Simulation summary

Q: What does r2SCAN0 give for hexagonal calcium hexaaluminate (CaAl₁₂O₁₉) (P6₃/mmc, No. 194)?
A: The electronic part of the relative permittivity (εel) is 2.92, the min ω_opt(Γ) is -93 1/cm and the top of the phonon spectrum at Γ with the LO–TO correction applied is 957 1/cm.

Task: estimate the DFT-r2SCAN result for tetragonal ordered Ta₀.₅Nb₀.₅O₂ (I4₁, No. 80).
Answer: average volume per atom 11.7 Å3/atom